Computed values

When SnRhIn6Cu8O16 in #166 is calculated with DFT (r2SCAN), the formation energy from the elements is -1.2 eV/atom. We ran DFT (PBEsol) on AlFe3Ti2 in #166 and found that its volume per atom is 13 A^3/atom. When CrSBr in #59 is calculated with r2SCAN with spin-orbit coupling in second variation, the r2SCAN orbital moment on the atom with the largest magnetic moment is -0.011 Bohr magnetons. We ran DFT (r2SCAN) on CaCoCrWSe6 in P1 (remark: the magnetic order is undecided) and found that its net spin moment is 0.1 Bohr magnetons per atom. When WPtSe4 in #12 is calculated with r2SCAN+rVV10, the ρ is 9.02 g/cm³, the E_compound − E_competing phases is 75 meV/atom, the E_coh per atom is 4.67 eV/atom and the D(E_F) is 0.25 per eV per atom. When AuNbSbTe4 in Cmc21 is calculated with r2SCAN+rVV10, the volume per atom is 30 A^3/atom. We ran DFT (PBEsol) on GaCr2Ti in #225 and found that its bulk modulus B_0 is 147 GPa. We ran r2SCAN+DMFT at 600 K with a fixed double counting on VGe in #198 and found that its smaller of the magnetic-ion shares of the valence and conduction band edge states in DMFT, taken as 0 when no gap exists or a wide band sets it is 0.00 %. When NiLu2O5 in #12 is calculated with r2SCAN+U, the ρ is 8.63 g/cm³ and the E_compound − E_competing phases is 43 meV/atom. When Sn3In2RuNb in #69 is calculated with DFT (r2SCAN), the ρ is 8.31 g/cm³, the E_compound − E_competing phases is 93 meV/atom, the E_coh per atom is 3.98 eV/atom and the D(E_F) is 0.55 per eV per atom. When the (100) surface of Sn4Mn7Ti5 in #215 is calculated with DFT (r2SCAN), the γ_surf is 1.5 J m-2. When Zr4Y2O11 in #8 is calculated with diffusion Monte Carlo on cohesion (with LDA's fixed nodes, against r2SCAN), the change in cohesive energy on going from DFT to diffusion QMC is 0.12 eV/atom. We ran r2SCAN+U on V2IrO5 in #6 and found that its formation energy from the elements is -2.0 eV/atom. We ran DFT (r2SCAN) on ScRh3O6 in R3 and found that its formation energy from the elements is -1.6 eV/atom. We ran DFT (r2SCAN) on RuFeVGe in #216 and found that its modulus of elasticity in shear is 76 GPa and its Young's modulus of elasticity is 205 GPa. We ran r2SCAN+U on La2TbTiO6 in P21/c (remark: 4f moments left out) and found that its largest atomic magnetic moment is 0.66 Bohr magnetons, its magnetic polarization J is 0.00 T and its energy change from FM to the most stable non-FM ordering is -7 meV per magnetic atom.